DFT results

crystal & space group & functional & remark & result \\
\hline
MgTa on a SiO$_2$ substrate & - & r²SCAN & a learned potential made the glass & effective work function 3.35 eV; work function of the parted electrode 3.28 eV; unrelaxed work of separation 1.29 J/m² \\
hexagonal Pd$_2$Si (10$\bar{1}$0)/cubic BeS (110) & - & r2SCAN+rVV10 & this method failed a lab check: work of separation & work of separation 0.738 J/m² \\
Ba$_3$TiO$_5$ (barium titanium oxide) & No. 140 & HSE06 & - & calculated band gap 4.17 eV \\
cubic Al (100) on a hexagonal InN (10$\bar{1}$0) substrate & - & r2SCAN+rVV10 with HSE06 band edges & this method failed a lab check: a barrier's change between two metals on one substrate & electron barrier -0.811 eV; hole barrier 1.50 eV \\